tetragonal LaScCu2 [P4/mmm] | DFT (r2SCAN) | 5d orbital population per La atom (occupied states) 2.5 | La 5d-band center vs. E_F (occupied states) -1.70 eV | 4f orbital population per La atom (occupied states) 0.2 | La 4f-band center vs. E_F (occupied states) -1.25 eV | 3d orbital population per Sc atom (occupied states) 1.9 | Sc 3d-band center vs. E_F (occupied states) -1.90 eV
La3Zn4Ge4 [Immm] | DFT (r2SCAN) | 4s orbital population per Ge atom (occupied states) 1.4 | Ge 4s-band center vs. E_F (occupied states) -9.06 eV | 4p orbital population per Ge atom (occupied states) 3.4 | Ge 4p-band center vs. E_F (occupied states) -2.97 eV
orthorhombic TlSr2ScO5 [Ima2] | DFT (r2SCAN) | 2p orbital population per O atom (occupied states) 5.1 | occupied O 2p band center relative to the valence band maximum -1.76 eV
TiCrRhGa [F-43m] | DFT (r2SCAN) | 3d orbital population per Ti atom (occupied states) 2.8 | Ti 3d-band center vs. E_F (occupied states) -2.71 eV | 3d orbital population per Cr atom (occupied states) 5.0 | Cr 3d-band center vs. E_F (occupied states) -2.71 eV | 4d orbital population per Rh atom (occupied states) 8.3 | Rh 4d-band center vs. E_F (occupied states) -3.51 eV
antiperovskite Mn3InN | DFT (r2SCAN) | 2p orbital population per N atom (occupied states) 4.4 | N 2p-band center vs. E_F (occupied states) -5.81 eV
CsCdAlSb2 [Cmme] | r²SCAN+rVV10 | 5p orbital population per Cs atom (occupied states) 6.0 | occupied Cs 5p band center relative to the valence band maximum -9.40 eV | 4d orbital population per Cd atom (occupied states) 10 | occupied Cd 4d band center relative to the valence band maximum -9.11 eV | 3p orbital population per Al atom (occupied states) 2.0 | 5s orbital population per Sb atom (occupied states) 1.7
rhombohedral Sc8As3NS3 [R-3m] | DFT (r2SCAN) | 2p orbital population per N atom (occupied states) 4.3 | N 2p-band center vs. E_F (occupied states) -4.30 eV | 3p orbital population per S atom (occupied states) 4.8 | S 3p-band center vs. E_F (occupied states) -5.36 eV
triclinic C16H30CrO4P2 [P-1] | r²SCAN+rVV10 | 3p orbital population per P atom (occupied states) 2.6 | occupied P 3p band center relative to the valence band maximum -3.92 eV | 2p orbital population per O atom (occupied states) 4.5 | occupied O 2p band center relative to the valence band maximum -6.44 eV
tetragonal LaPt2P2 [I4/mmm] | DFT (r2SCAN) | 3p orbital population per P atom (occupied states) 3.5 | P 3p-band center vs. E_F (occupied states) -5.02 eV
ZrNi15In4 [P4/mmm] | DFT (r2SCAN) | 5p orbital population per In atom (occupied states) 2.5 | In 5p-band center vs. E_F (occupied states) -4.04 eV
rhombohedral AgSc(SeO4)2 [R-3] | DFT (r2SCAN) | 4d orbital population per Ag atom (occupied states) 10 | occupied Ag 4d band center relative to the valence band maximum -0.72 eV | 3d orbital population per Sc atom (occupied states) 1.1 | occupied Sc 3d band center relative to the valence band maximum -3.56 eV | 4p orbital population per Se atom (occupied states) 1.4 | occupied Se 4p band center relative to the valence band maximum -5.77 eV
rhombohedral Tl2AgAl3F12 [R-3m] | DFT (r2SCAN) | 6s orbital population per Tl atom (occupied states) 1.9 | occupied Tl 6s band center relative to the valence band maximum -2.62 eV | 6p orbital population per Tl atom (occupied states) 0.4 | occupied Tl 6p band center relative to the valence band maximum -4.10 eV | 4d orbital population per Ag atom (occupied states) 10 | occupied Ag 4d band center relative to the valence band maximum -0.52 eV